DFT results

With r2SCAN+U, we obtain for MnV$_2$O$_6$ (space group I$\bar{4}$2d) a max. atomic moment of 3.95 μB, a J$_s$ of 0.00 T and an energy by which FM order is favored over the best competing order of -0.6 meV per magnetic atom.